DFT results

With B2GP-PLYP-D3(BJ)//ωB97X-D3(BJ), we obtain for the gas-phase dissociation ZnEt2(SMe2) → ZnEt2 + Me2S (remark: not checked against measurements) a bond dissociation energy at 0 K of 0.30 eV.
Calculations on gaseous Rh(hfac)(CO)⁺ (doublet, cation of: carbonyl(hexafluoroacetylacetonato)rhodium) with ωB97X-D3(BJ) yield a Hirshfeld charge on the Rh atom of 0.73 e, a Hirshfeld charge on the hexafluoroacetylacetonato ligand of 0.06 e, a Hirshfeld charge on the carbonyl ligand of 0.22 e, a Hirshfeld spin population on the Rh atom of 0.97, a Hirshfeld spin population on the hexafluoroacetylacetonato ligand of 0.02 and a Hirshfeld spin population on the carbonyl ligand of 0.00.
With CCSD(T)//ωB97X-D3(BJ), we obtain for the gas-phase reaction HN(CH3)2 + cyclo[NHSiH2NHSiH2] → CH3N(CH3)SiH2NHSiH2NH2 (second reactant: a molecular model of a silazane ring of two Si; surface modeled: silicon nitride) (remark: not checked against measurements; a structure keeps a stray imaginary mode) a reaction enthalpy at 298 K of -94.7 kJ/mol.
Calculations on an In atom (neighbours O at 2.00, 2.10, 2.12 and 2.21 Å; H at 1.96 Å; nearest metal In at 3.05 Å; 1.96 Å from the defect) at an O vacancy holding one H (charge +1; as H on metal; the missing O was bonded to 4 In; nearest metals In at 2.2 Å, In at 2.2 Å, In at 2.3 Å, In at 2.3 Å and In at 3.4 Å) in amorphous phase of In-Ga-Zn-O with 10:1:1 cation stoichiometry with LAK ΔSCF on r²SCAN geometries (remark: not checked against measurements; a learned potential made the glass; without the cell's charged background, about 0.2 eV higher per unit of positive charge) yield a core-level In 3d binding-energy shift (relative to its element's mean in the defect-free film) of 0.23 eV.
With r²SCAN on r²SCAN+rVV10 geometries, we obtain for a Cl atom (bonded to 3 Ru of the surface) of adsorbed atomic Cl on Ru(0001) slab with H adatoms in threefold fcc sites at full monolayer coverage (surface coverage 0.99 nm⁻²) a Bader charge of Cl (ground state) of -0.44 e, a Bader charge of Cl (with the core hole, counting its charge) of -0.01 e and an adsorbate's gain of Bader electrons with the core hole (which overstates the charge transfer) of 0.58.
With r²SCAN, we obtain for an O atom (bonded to 3 In and 1 Zn; 2.98 Å from the defect) at an O vacancy (charge 0; the missing O was bonded to 3 In and 1 Ga; nearest metals In at 2.2 Å, Ga at 2.2 Å, In at 2.4 Å, In at 2.8 Å and In at 3.0 Å) in low-density non-crystalline InGaZnO₄ (mass density 5.53 g/cm³) (remark: such values missed their lab check; a learned potential made the glass) a quadrupole coupling C_Q of ¹⁷O of 1.47 MHz and a field-gradient asymmetry η of 0.40.
With r²SCAN+rVV10, we obtain for bare Ni(111) following sulfur adsorption, 14.4 × 10¹⁴ cm⁻² S added (0.62 nm² slab cell) (remark: a rebuilt layer, which a real surface needn't reach) a mean Bader charge (added S bonded to 5 Ni) of -0.59 e and a mean S-Ni bond length (added S bonded to 5 Ni) of 2.270 Å.
Calculations on the reaction butanal → C4H8O* (in which its C bonds to the surface's N) on pristine (100) surface of TiN (in-plane cell area 1.16 nm²) with optB88-vdW//r²SCAN+rVV10 (remark: not checked against measurements) yield a reaction energy (from the separated reactants to the adsorbed products) of -1.02 eV.
Calculations on N(CH₃)₂ adsorbate on the silicon-terminated (111) face of TiSi₂ in the C54 structure with rev-vdW-DF2 (remark: this method missed its lab check) yield a formation energy (against CH4(g), NH3(g) and H2(g)) of 0.96 eV.
Calculations on S in place of one Cu atom in the top plane of the Cu(100) surface (S relaxes off the site) with RPBE on rescaled rev-vdW-DF2 geometries (remark: the same calculation in rev-vdW-DF2 missed its lab check on pure metals) yield a substitution energy (S taken from gaseous H2S minus H2, Cu returned to solid Cu) of -0.70 eV and a segregation energy (from the like site 5.4 Å deep, negative if this site is favored) of -1.76 eV.
With a collision-limit estimate on r²SCAN-D4//PBE0-D3(BJ), we obtain for the gas-phase reaction Sc(dmap)3 → Sc(dmap)2 + dmap (dmap: 1-dimethylamino-2-propoxo) (remark: not checked against measurements; the functionals disagree widely) a log10 of an upper bound on the high-pressure rate constant in s⁻¹ (200 °C) of -29.5, a log10 of an upper bound on the high-pressure rate constant in s⁻¹ (300 °C) of -20.5 and a log10 of an upper bound on the high-pressure rate constant in s⁻¹ (400 °C) of -14.2.
Calculations on the gas-phase reaction NHI2 → NHI + I with a collision-limit estimate on CCSD(T)//PBE0-D3(BJ) (remark: not checked against measurements) yield a log10 of an upper bound on the high-pressure rate constant in s⁻¹ (200 °C) of 1.4, a log10 of an upper bound on the high-pressure rate constant in s⁻¹ (300 °C) of 4.0 and a log10 of an upper bound on the high-pressure rate constant in s⁻¹ (400 °C) of 5.8.
Calculations on a surface Ir atom (bonded to 9 Ir, and to C of the adsorbate; 0.1 Å above the adsorbate-free surface's top heavy atom; one of 3 alike) beside the adsorbed product of the step Pt(MeCp)Me3 → C9H15Pt* + H* (Pt(MeCp)Me3 dissociates at a C-H bond of the ring's methyl) on bare Ir(111) (coverage 0.98 per nm²) with PBEsol ΔSCF on r²SCAN+rVV10 geometries (remark: its lab check passed, but had no case like this; the product may have lower forms) yield a core-level Ir 4f7/2 binding energy (from the Fermi level, calibrated to one measured line) of 60.56 eV and a core-level Ir 4f7/2 binding-energy shift (relative to the substrate's own line) of -0.25 eV.
Calculations on layered hexagonal AlN alloyed with Lu (8.33% of the cation sublattice), flat layers imposed (pinned to the wurtzite polymorph's (0001) surface mesh, biaxial in-plane strain of +2%, cation disorder from a single Al₄₄Lu₄N₄₈ SQS) with r²SCAN+rVV10 yield a mean Bader charge of Al of 2.52 e, a mean Bader charge of Lu of 1.90 e and a mean Bader charge of N of -2.47 e.
With HSE06 ΔSCF on r²SCAN+rVV10 geometries, we obtain for a surface Hf atom (bonded to 6 O, and to O of the adsorbate; 3.3 Å below the adsorbate-free surface's top heavy atom; one of 2 alike) beside intact adsorbed hexafluoroacetylacetone (enol) on amorphous HfO₂ with 6.7 OH groups/nm² (surface coverage 0.84 nm⁻²) (remark: its lab check passed, but had no case like this; one small patch, and a learned potential made the glass; its calibration, in a metal, may not carry over; at best metastable, as a reacted form is lower; a bond of the surface opens; less sure for a transition metal in a compound) a core-level Hf 4f7/2 binding energy (from the vacuum level of the adsorbate-free surface, calibrated to one measured line) of 21.03 eV.
With rev-vdW-DF2, we obtain for substitutional O at a lattice site 2.2 Å below the stepped Rh(211) surface (optimized geometry has O off its nominal site) (remark: metastable, as the impurity lies over 1 eV lower away from the site) a height of O above the clean surface's top atoms of -3.16 Å, a displacement of O from the lattice site of 0.98 Å, a distance from O to the nearest Rh of 1.98 Å, a Bader charge of O of -0.75 e and a largest displacement of a host atom of 0.14 Å.
With r²SCAN, we obtain for the 111° (1 0 1)/(5̄ 3̄ 1) asymmetric grain boundary in MnP-type NiSi a radius of the largest interstitial hole, to the nearest nucleus of 2.11 Å.
With HSE06, we obtain for a F substitutional in cubic diamond (carbon) (charge +2, spin 1/2, about C3v symmetry, nucleus: C with 4 C at 1.53 to 1.57 Å, 2.31 Å from the atom with the most spin, mean of 3 alike) a principal ¹³C hyperfine value (smallest in size) of 11.6 MHz, a principal ¹³C hyperfine value (middle in size) of 11.7 MHz, a principal ¹³C hyperfine value (largest in size) of 16.4 MHz and a core-polarization part of the isotropic ¹³C hyperfine coupling of -1.00 MHz.
With r²SCAN+rVV10, we obtain for the reaction Mo(NtBu)2(NMe2)2 → Mo(NtBu)(NMe2)2* + NtBu* (Mo(NtBu)2(NMe2)2 = bis(tert-butylimido)bis(dimethylamido)molybdenum) at a full inhibitor layer of acetic acid (bound by AcOH → C2H3O2* + ½ H2; 7.4 per nm²) on bare W(110) (1.48 nm² cell) (remark: not checked against measurements; a surface atom is drawn up, over an unknown barrier; from a constrained structure, not a true saddle) a transition-state energy (relative to the separated reactants) of 7.96 eV, an activation barrier (from the adsorbed state) of 8.65 eV and a shift of the transition-state energy by the inhibitor (inhibited less uninhibited surface, each at its best site) of 13.14 eV.
With HSE06, we obtain for wurtzite AlN with Zn on 25% of the cation sites and Ta on 12.5% of the cation sites (stress-free, one quasi-random Al30Zn12Ta6N48 cell, single domain) (remark: not checked against measurements) an elastic constant C11 of 318 GPa, an elastic constant C12 of 132 GPa, an elastic constant C13 of 111 GPa, an elastic constant C33 of 275 GPa and an elastic constant C44 of 91 GPa.
With transition-state theory on ωB97M-V//r²SCAN+rVV10, we obtain for GeCl4 adsorbed on dried amorphous SiO2, with strained, exposed Si and 1.4 free OH per nm² (1.45 nm² cell, gas at 10 Pa) (remark: not checked against measurements; one patch of a glass that a learned potential made; the slab has a lower form) a log10 of the equilibrium fractional coverage by the intact molecule, ignoring reactions (250 °C) of -6.8.
Calculations on a free-standing (110) film of 8 cation layers cut from polar orthorhombic (Pca21) Hf0.5Zr0.5O2 (polar axis c, Hf and Zr in alternate planes, with 2 H2O taken up on each face per 37 Å² cell) with r²SCAN+rVV10 (remark: not checked against measurements; sensitive to the arrangement of H) yield a change from the bulk in the spacing between cation layers 7 and 8 (counted from the face with the higher vacuum level) of 0.3 %.
Calculations on B-substituted 3C-SiC (F-43m) at a doping level of 1.5×10²¹ atoms/cm³ (3.12% of C lattice positions) (neutral dopants in a periodic supercell, undoped r2SCAN lattice parameters, without SOC) with TASK on r²SCAN geometries (remark: not checked against measurements; its carriers are neither clearly free nor bound; the valence band edge is ill-defined) yield a calculated mean energy of the minority-spin impurity band in the gap (above the valence band edge) of 0.18 eV, a calculated bottom of the minority-spin impurity band in the gap (above the valence band edge) of -0.07 eV, a calculated top of the minority-spin impurity band in the gap (above the valence band edge) of 0.37 eV, a filling of the minority-spin impurity band in the gap of 58 %, a share on B of the minority-spin impurity band in the gap of 18 % and a share on B's neighbors of the minority-spin impurity band in the gap of 18 %.
With r²SCAN-D4//ωB97X-D3(BJ), we obtain for the formation of IrCl(CO)₂ and SiCl₃OC(CH₃)(CHC(CH₃)(O)) from Ir(acac)(CO)₂ and SiCl₄ via gas-phase ligand exchange (acac: acetylacetonate) (remark: not checked against measurements) a transition-state enthalpy at 298 K (relative to the separated reactants, singlet path, step 1 of 2) of 97.4 kJ/mol.
Calculations on the Σ37 (610)[001] symmetric tilt grain boundary in rock-salt MgO with r²SCAN yield a radius of the largest interstitial hole, to the nearest nucleus of 3.16 Å.
With PBE0-D3(BJ) on r²SCAN+rVV10 geometries, we obtain for the reaction Si-C + HF → Si-F + H-C of one molecule with one Si-C bond in a-SiCN:H (21 at.% H, Si₄₆N₃₂C₂₆H₂₈) (for cleavage of one typical Si–C bond of length 1.91 Å, Si center bound to 2 N and 2 C, departing C bound to 4 Si, angles at C of 98°, 118° and 137° to the bond) (remark: barely checked against measurements; the glass is a bond-switching model; this glass's gap and easiest reactions may be those of defects; probably about 0.2 eV too low, to judge by coupled cluster on molecules) a transition-state energy (relative to the free gas and the empty glass) of 0.93 eV and an activation barrier (from the molecule's lowest state beside the bond) of 0.66 eV.
With r²SCAN+rVV10, we obtain for Ta(NMe2)5 adsorbed on amorphous Al2O3 with 7.2 F per nm² (0.45 intact molecules per nm²) (remark: partly dissociated, with a bond stretched by over 18%; one small patch, and a learned potential made the glass; the surface is metastable, as it has a lower form; a bond of the surface opens) a net Bader charge on the adsorbate of 0.08 e and a vacuum level shift on adsorption of -1.34 eV.
With r²SCAN, we obtain for ruthenium aluminide in No. 221 (fully relaxed (112)[1̄1̄1] shear deformation) a true shear stress (at 21% shear strain) of 17.0 GPa.
Calculations on initially pristine wurtzite ZnO(101̄0) with HF adsorbed at 6.0 nm⁻² (1.34 nm² slab cell) with r²SCAN+rVV10 (remark: a rebuilt layer, which a real surface needn't reach) yield a mean Bader charge before the modification (lifted surface O bonded to 2 H of the added atoms) of -1.24 e and a mean Bader charge after the modification (lifted surface O bonded to 2 H of the added atoms) of -1.23 e.
Calculations on MgZn2-type Ag₂K (cell and coordinates from the r²SCAN meta-GGA) with r²SCAN with spin–orbit coupling + Boltzmann transport with a constant mean free path (remark: not checked against measurements) yield a transverse orbital magnetoresistance Δρ/ρ (averaged over three axes, with field times mean free path at 100 T nm) of 1.2 %, a transverse orbital magnetoresistance Δρ/ρ (averaged over three axes, with field times mean free path at 1000 T nm) of 38 %, a longitudinal orbital magnetoresistance Δρ/ρ (averaged over three axes, with field times mean free path at 100 T nm) of 0.28 % and a longitudinal orbital magnetoresistance Δρ/ρ (averaged over three axes, with field times mean free path at 1000 T nm) of 6.9 %.
Calculations on the surface reaction TiHF₃* → TiF₃* + H* on the Al-terminated γ-TiAl(110) surface with rev-vdW-DF2 (remark: this method puts whole depositions too far uphill) yield a reaction energy (each species adsorbed separately) of 0.08 eV.
With r²SCAN+rVV10, we obtain for Sb substituting for S in free-standing monolayer 2H-MoS₂ a most stable charge with Fermi level in mid gap of -1 e.